Simulation summary

A 2D sheet of monoclinic Mg2BrI3 (space group Pm, monoclinic) (3 layers thick) was studied in r2SCAN+rVV10, where its electron affinity (EA) equals 2.45 eV.
Within r²SCAN, In substituting for Ge (In_Ge) in Cu2Sb-type manganese aluminum germanide (substituted fraction x = 1/8) is found to have an electronic DOS in a window of about ±0.4 eV centered on the Fermi energy of 0.369 states/eV per atom, a spin polarization P close to the Fermi level of 17.62 %, a net spin magnetization integrated over the cell of 18.31 μ_B and a highest spin magnetic moment among all atomic sites of 2.614 μ_B.
hexagonal Sc2ZrO (space group P63/mmc, hexagonal) was studied in SevenNet-l3i5 (machine-learned potential) (remark: doubtful: it relaxed to a cell whose proportions differ from the given one's by over 8%), where its C44 equals 27.41 GPa, its Poisson's ratio νH in the Hill approximation equals 0.333, its longitudinal sound velocity vl (polycrystalline) equals 5.305 km/s, its polycrystalline transverse sound velocity equals 2.654 km/s and its elastic Debye temperature θD equals 351.8 K.
Within TM, tetragonal Pb4CdS5 (space group I4/m, tetragonal) is found to have a harmonic mean of the directional hole effective masses of 0.384 m₀.